## InGaZnO₄ in the R3m structure with 11.1% Mn occupancy of the In positions (dopant density 1.4×10²¹ cm⁻³), non-SOC calculation, crystal with distinct Ga and Zn layers, ordered array of charge-neutral dopants, undoped lattice constants from r2SCAN
TASK on r²SCAN geometries results
remark: not checked against measurements
share of the conduction band edge on Mn: 0.7 %
spin splitting of the conduction band edge (minority minus majority): 0.027 eV